Formula & Symmetry & System & Theory & Remark & Work function [eV] \\
\hline
IrAu₂Zn₅ & I4/mmm & (100) face, 6.0 Å thick layer & r2SCAN+SOC & doubtful: the cells may differ in a second way, such as a distortion that only some of them made, so their differences needn't come from the stated change & 4.6 \\
Pt₂Sn & I4/mmm & (100) face, 3.9 Å thick layer & HSEsol & - & 4.9 \\